Calculations on an O atom (neighbours In at 2.07 Å (which has 5 O), In at 2.12 Å (5 O), In at 2.16 Å (5 O); 2.6 Å from the defect) at an O vacancy (charge +2; the missing O was bonded to 3 In and 1 Zn; nearest metals Zn at 2.3 Å, In at 2.3 Å, In at 2.4 Å, In at 2.7 Å and Zn at 3.1 Å) in non-crystalline In–Ga–Zn oxide with [In]:[Ga]:[Zn] = 10:1:1 with r2SCAN with a full core hole (remark: such values missed their lab check; a learned potential made the glass) yield a shift in the O K-edge absorption threshold with respect to the same atom without the defect of 0.06 eV and an O K-edge XAS centroid shift vs. the same atom in the defect-free structure of 0.22 eV.
With r2SCAN with half a core hole, we obtain for an O atom (neighbours Zn at 1.95 Å (which has 4 O), Zn at 1.97 Å (3 O), Zn at 2.00 Å (4 O), In at 2.30 Å (5 O); 1.88 Å from the defect) at an O vacancy (charge +2; the missing O was bonded to 1 In and 3 Zn; nearest metals In at 2.0 Å, Zn at 2.4 Å, Zn at 2.4 Å, Zn at 2.5 Å and Zn at 3.1 Å) in non-crystalline In–Ga–Zn oxide with [In]:[Ga]:[Zn] = 1:1:4 (remark: such values missed their lab check; a learned potential made the glass) a shift in the O K-edge absorption threshold with respect to the same atom without the defect of -0.37 eV and an O K-edge XAS centroid shift vs. the same atom in the defect-free structure of -0.15 eV.
Calculations on an O atom (neighbours In at 2.10 Å (which has 5 O), In at 2.12 Å (5 O), In at 2.13 Å (5 O); 2.85 Å from the defect) at an O vacancy (charge +2; the missing O was bonded to 1 In, 1 Ga and 1 Zn; nearest metals Zn at 2.3 Å, In at 2.6 Å, Ga at 2.7 Å, Zn at 3.2 Å and In at 3.4 Å) in a-InGaZnO4 with r2SCAN with a full core hole (remark: such values missed their lab check; a learned potential made the glass) yield a shift in the O K-edge absorption threshold with respect to the same atom without the defect of 0.02 eV and an O K-edge XAS centroid shift vs. the same atom in the defect-free structure of 0.07 eV.
Calculations on a hydroxyl's O at interstitial H (charge +1) in non-crystalline In–Ga–Zn oxide with [In]:[Ga]:[Zn] = 2:2:1 with r2SCAN with a full core hole (remark: such values missed their lab check; a learned potential made the glass; some sites include a lasting rearrangement of the glass) yield a chemical shift of the O K-edge NEXAFS onset from the same atom's defect-free value, mean across 16 sites of 1.79 eV, a chemical shift of the O K absorption edge onset relative to the same atom with no defect (bottom of the range over 16 sites) of 1.01 eV, a highest value over 16 sites of the oxygen K-edge X-ray absorption onset shift, referenced to the same atom without the defect of 2.59 eV, a variability (1 SD) of the O K-edge absorption threshold shift across 16 sites of 0.43 eV, an E_onset(defect) − E_onset(defect-free) for the O K edge of the same atom, averaged over the 3 sites bound to 1 Ga and 1 Zn of 1.87 eV and an E_onset(defect) − E_onset(defect-free) for the O K edge of the same atom, averaged over the 3 sites bound to 1 In and 1 Ga of 1.22 eV.
Calculations on an O atom (of a hydroxyl; neighbours Zn at 2.06 Å (which has 4 O), Zn at 2.11 Å (4 O), In at 2.25 Å (6 O); H at 1.001 Å; 1.0 Å from the defect) at interstitial H (charge +1; as a hydroxyl; nearest metals Zn at 2.4 Å, Zn at 2.5 Å, In at 2.5 Å, Zn at 2.5 Å and Ga at 2.6 Å) in non-crystalline In–Ga–Zn oxide with [In]:[Ga]:[Zn] = 5:1:6 with r2SCAN with a full core hole (remark: such values missed their lab check; a learned potential made the glass) yield a shift in the O K-edge absorption threshold with respect to the same atom without the defect of 2.01 eV and an O K-edge XAS centroid shift vs. the same atom in the defect-free structure of 0.85 eV.
With LAK with a full core hole on r2SCAN geometries, we obtain for an O atom (of a hydroxyl; neighbours In at 2.25 Å (which has 5 O), In at 2.30 Å (6 O), In at 2.35 Å (6 O); H at 0.996 Å; 1.0 Å from the defect) at interstitial H (charge +1; as a hydroxyl; nearest metals In at 2.6 Å, In at 2.6 Å, In at 2.9 Å, In at 3.0 Å and In at 3.2 Å) in a-In2O3 (remark: such values missed their lab check; a learned potential made the glass) a shift in the O K-edge absorption threshold with respect to the same atom without the defect of 2.08 eV and an O K-edge XAS centroid shift vs. the same atom in the defect-free structure of 1.21 eV.
With LAK with a full core hole on r2SCAN geometries, we obtain for an O atom (neighbours Ga at 1.96 Å (which has 4 O), Zn at 2.01 Å (4 O), In at 2.05 Å (4 O); 1.81 Å from the defect) at an O vacancy (charge +2; the missing O was bonded to 3 In and 1 Ga; nearest metals Ga at 1.6 Å, In at 2.1 Å, In at 2.5 Å, In at 2.8 Å and In at 3.3 Å) in non-crystalline In–Ga–Zn oxide with [In]:[Ga]:[Zn] = 4:1:1 (remark: such values missed their lab check; a learned potential made the glass) a shift in the O K-edge absorption threshold with respect to the same atom without the defect of -0.49 eV and an O K-edge XAS centroid shift vs. the same atom in the defect-free structure of -0.38 eV.
With r2SCAN with half a core hole, we obtain for an O atom (of a hydroxyl; neighbours In at 2.13 Å (which has 6 O), In at 2.27 Å (6 O), In at 2.30 Å (6 O); H at 1.003 Å; 1.0 Å from the defect) at interstitial H (charge +1; as a hydroxyl; nearest metals In at 2.5 Å, In at 2.7 Å, In at 2.7 Å, In at 2.9 Å and In at 3.0 Å) in In-Ga-O in the amorphous phase (In:Ga at. ratio 3:1) (remark: such values missed their lab check; a learned potential made the glass; includes a lasting rearrangement of the glass) a shift in the O K-edge absorption threshold with respect to the same atom without the defect of 2.17 eV and an O K-edge XAS centroid shift vs. the same atom in the defect-free structure of 1.59 eV.
Calculations on an O atom (neighbours Zn at 1.89 Å (which has 4 O), Zn at 1.96 Å (4 O), In at 2.09 Å (5 O), Zn at 2.19 Å (5 O); 2.5 Å from the defect) at an O vacancy (charge +2; the missing O was bonded to 3 In and 1 Zn; nearest metals In at 2.1 Å, In at 2.4 Å, Zn at 2.5 Å, In at 2.8 Å and Zn at 3.1 Å) in amorphous In-Ga-Zn oxide (In:Ga:Zn = 2:1:1) with LAK with a full core hole on r2SCAN geometries (remark: such values missed their lab check; a learned potential made the glass; includes a lasting rearrangement of the glass) yield a shift in the O K-edge absorption threshold with respect to the same atom without the defect of -0.38 eV and an O K-edge XAS centroid shift vs. the same atom in the defect-free structure of 0.25 eV.
With r2SCAN with a full core hole, we obtain for an O atom (neighbours Ga at 1.80 Å (which has 4 O), Zn at 1.91 Å (4 O), Zn at 1.94 Å (4 O); 3.54 Å from the defect) at an O vacancy (charge +2; the missing O was bonded to 1 In and 3 Zn; nearest metals Zn at 1.8 Å, Zn at 2.7 Å, In at 3.1 Å, Zn at 3.5 Å and Ga at 3.6 Å) in non-crystalline In–Ga–Zn oxide with [In]:[Ga]:[Zn] = 2:1:2 (remark: such values missed their lab check; a learned potential made the glass; includes a lasting rearrangement of the glass) a shift in the O K-edge absorption threshold with respect to the same atom without the defect of -0.67 eV and an O K-edge XAS centroid shift vs. the same atom in the defect-free structure of 0.18 eV.
With r2SCAN with a full core hole, we obtain for an O atom (of a hydroxyl; neighbours Ga at 1.96 Å (which has 5 O), In at 2.09 Å (6 O); H at 1.008 Å; 1.01 Å from the defect) at interstitial H (charge +1; as a hydroxyl; nearest metals Ga at 2.5 Å, Ga at 2.7 Å, In at 2.7 Å, In at 2.7 Å and Ga at 2.8 Å) in amorphous In-Ga oxide (In:Ga = 1:1) (remark: such values missed their lab check; a learned potential made the glass) a shift in the O K-edge absorption threshold with respect to the same atom without the defect of 1.89 eV and an O K-edge XAS centroid shift vs. the same atom in the defect-free structure of 1.36 eV.
With r2SCAN with a full core hole, we obtain for an O atom (of a hydroxyl; neighbours Ga at 1.88 Å (which has 4 O), Zn at 1.97 Å (4 O), Zn at 2.39 Å (5 O); H at 0.981 Å; 0.98 Å from the defect) at interstitial H (charge +1; as a hydroxyl; nearest metals Ga at 2.3 Å, Zn at 2.4 Å, Zn at 2.7 Å, Zn at 2.7 Å and Ga at 3.2 Å) in non-crystalline In–Ga–Zn oxide with [In]:[Ga]:[Zn] = 1:3:2 (remark: such values missed their lab check; a learned potential made the glass) a shift in the O K-edge absorption threshold with respect to the same atom without the defect of 2.15 eV and an O K-edge XAS centroid shift vs. the same atom in the defect-free structure of 0.78 eV.